According to r2SCAN, RbTh$_{2}$(AsO$_{4}$)$_{3}$ [C2/c] has a crystallographic density D$_{x}$ of 6.03 g/cc, a formation energy ΔE$_{cp}$ relative to the most competing phases of -42 meV atom⁻¹ and an E$_{coh}$ of 5.52 eV atom⁻¹.
At the SCAN level, MgRhVO4 [Imma] shows a crystallographic density D$_{x}$ of 5.32 g/cc.
At the r2SCAN+rVV10 level, NaSr2Nb3Ru8Sn5 [P4/mmm] shows a crystallographic density D$_{x}$ of 8.03 g/cc, a formation energy ΔE$_{cp}$ relative to the most competing phases of 16 meV atom⁻¹, an E$_{coh}$ of 5.45 eV atom⁻¹ and a N(E$_{F}$) of 0.24 per eV per atom.
According to r2SCAN, Li$_{5}$AlH$_{2}$F$_{6}$ [P4$_{3}$32] has a crystallographic density D$_{x}$ of 2.22 g/cc, a formation energy ΔE$_{cp}$ relative to the most competing phases of 54 meV atom⁻¹ and an E$_{coh}$ of 4.13 eV atom⁻¹.
According to r2SCAN, Mo$_{6}$CdB$_{6}$ [I$\bar{4}$m2] has a crystallographic density D$_{x}$ of 8.65 g/cc, a formation energy ΔE$_{cp}$ relative to the most competing phases of 37 meV atom⁻¹, an E$_{coh}$ of 5.99 eV atom⁻¹ and a N(E$_{F}$) of 0.29 per eV per atom.
At the r2SCAN+rVV10 level, BaZnSbF [P4/nmm] shows a crystallographic density D$_{x}$ of 6.02 g/cc, a formation energy ΔE$_{cp}$ relative to the most competing phases of -27 meV atom⁻¹ and an E$_{coh}$ of 3.93 eV atom⁻¹.
According to r2SCAN, W$_{7}$Tc$_{5}$Zn$_{2}$Si$_{22}$H [Cm] (non-spin-polarized) has a crystallographic density D$_{x}$ of 8.75 g/cc, an E$_{coh}$ of 5.59 eV atom⁻¹ and a N(E$_{F}$) of 0.165 per eV per atom.
At the r2SCAN+U level, La$_{2}$Cu$_{2}$O$_{5}$ [Pbam] shows a crystallographic density D$_{x}$ of 7.17 g/cc and a formation energy ΔE$_{cp}$ relative to the most competing phases of 18 meV atom⁻¹.
According to r2SCAN, monoclinic HfNbO4 [C2/c] has a crystallographic density D$_{x}$ of 8.34 g/cc, a formation energy ΔE$_{cp}$ relative to the most competing phases of 91 meV atom⁻¹ and an E$_{coh}$ of 7.24 eV atom⁻¹.
According to r2SCAN, Ti$_{4}$P$_{2}$N$_{3}$ [P6$_{3}$/mmc] has a crystallographic density D$_{x}$ of 4.76 g/cc, a formation energy ΔE$_{cp}$ relative to the most competing phases of 153 meV atom⁻¹, an E$_{coh}$ of 5.87 eV atom⁻¹ and a N(E$_{F}$) of 0.61 per eV per atom.
At the r2SCAN level, SrTb$_{3}$Sc$_{2}$Mg$_{2}$Ge$_{4}$H$_{3}$ [P4/nmm] shows a crystallographic density D$_{x}$ of 5.82 g/cc, a formation energy ΔE$_{cp}$ relative to the most competing phases of 93 meV atom⁻¹ and a N(E$_{F}$) of 0.19 per eV per atom.
At the r2SCAN level, CuBe$_{7}$Zn$_{4}$ [R$\bar{3}$m] shows a crystallographic density D$_{x}$ of 5.31 g/cc, a formation energy ΔE$_{cp}$ relative to the most competing phases of 35 meV atom⁻¹, an E$_{coh}$ of 3.04 eV atom⁻¹ and a N(E$_{F}$) of 0.21 per eV per atom.
At the r2SCAN level, Hf$_{2}$GeSiO$_{8}$ [C2/m] shows a crystallographic density D$_{x}$ of 7.24 g/cc, a formation energy ΔE$_{cp}$ relative to the most competing phases of 12 meV atom⁻¹ and an E$_{coh}$ of 6.79 eV atom⁻¹.
At the r2SCAN level, CoNi [R$\bar{3}$m] shows a crystallographic density D$_{x}$ of 9.22 g/cc, a formation energy ΔE$_{cp}$ relative to the most competing phases of 40 meV atom⁻¹, an E$_{coh}$ of 4.67 eV atom⁻¹ and a N(E$_{F}$) of 1.00 per eV per atom.
According to r2SCAN, PbTcO$_{3}$ [C222$_{1}$] has a crystallographic density D$_{x}$ of 8.83 g/cc and an E$_{coh}$ of 4.98 eV atom⁻¹.
According to r2SCAN+rVV10, Li$_{2}$Si$_{4}$O$_{9}$ [Pmc2$_{1}$] has a crystallographic density D$_{x}$ of 2.48 g/cc, a formation energy ΔE$_{cp}$ relative to the most competing phases of 12 meV atom⁻¹ and an E$_{coh}$ of 6.11 eV atom⁻¹.
At the r2SCAN level, CuSbTe [I41md] shows a crystallographic density D$_{x}$ of 6.08 g/cc, an E$_{coh}$ of 2.88 eV atom⁻¹ and a N(E$_{F}$) of 0.246 per eV per atom.
At the r2SCAN level, Sc$_{2}$Ga$_{4}$O$_{9}$ [P$\bar{3}$c1] shows a crystallographic density D$_{x}$ of 5.51 g/cc, a formation energy ΔE$_{cp}$ relative to the most competing phases of 51 meV atom⁻¹ and an E$_{coh}$ of 5.63 eV atom⁻¹.
According to r2SCAN, Cu$_{4}$Ti$_{3}$O$_{8}$ [R$\bar{3}$m] has a crystallographic density D$_{x}$ of 4.96 g/cc, a formation energy ΔE$_{cp}$ relative to the most competing phases of 98 meV atom⁻¹ and an E$_{coh}$ of 5.59 eV atom⁻¹.
According to r2SCAN, LaZn$_{3}$As$_{3}$ [P$\bar{3}$m1] has a crystallographic density D$_{x}$ of 5.90 g/cc, a formation energy ΔE$_{cp}$ relative to the most competing phases of 52 meV atom⁻¹, an E$_{coh}$ of 3.09 eV atom⁻¹ and a N(E$_{F}$) of 0.18 per eV per atom.
According to r2SCAN, CaTa$_{2}$O$_{6}$ [P4$_{2}$/mnm] has a crystallographic density D$_{x}$ of 7.31 g/cc, a formation energy ΔE$_{cp}$ relative to the most competing phases of 75 meV atom⁻¹ and an E$_{coh}$ of 7.11 eV atom⁻¹.
According to r2SCAN, ZnTi$_{2}$O$_{4}$ [R3m] has a crystallographic density D$_{x}$ of 4.93 g/cc, a formation energy ΔE$_{cp}$ relative to the most competing phases of 118 meV atom⁻¹, an E$_{coh}$ of 5.91 eV atom⁻¹ and a N(E$_{F}$) of 0.32 per eV per atom.
Measurements on Bi2Se3 (R-3m) find a cohesive energy of 2.62 eV per atom (heats of formation). Measurements on Bi2Se3 (tetradymite, R-3m) find a density of 7.51 g/cm³. At the r2SCAN+rVV10 level, Bi2Se3 [P63mc] shows a crystallographic density D$_{x}$ of 7.43 g/cc, a formation energy ΔE$_{cp}$ relative to the most competing phases of -73 meV atom⁻¹ and an E$_{coh}$ of 3.06 eV atom⁻¹.
At the r2SCAN+rVV10 level, W$_{3}$SeS$_{5}$ [Cmc2$_{1}$] shows a crystallographic density D$_{x}$ of 7.86 g/cc, a formation energy ΔE$_{cp}$ relative to the most competing phases of 1 meV atom⁻¹ and an E$_{coh}$ of 5.67 eV atom⁻¹.